Simulation summary

amorphous TiO2 surface bearing 4.1 OH groups per nm², tetrakis(dimethylamido)titanium adsorbed on a full inhibitor layer of butanethiol (bound by BuSH + OH* → C4H9S* + H2O; 2.7 per nm²), less one molecule per cell,, simulation cell cross-section 1.46 nm² / r2SCAN+rVV10 (remark: one patch of a glass that a learned potential made) / d(Ti_mol···S_inh), shortest: 2.66 Å / d(N_ads–Ti_surf), shortest: 2.13 Å / precursor Ti height above the top non-hydrogen atom of the undisturbed layer: 0.5 Å / q_Bader of the adsorbed molecule: 0.14 e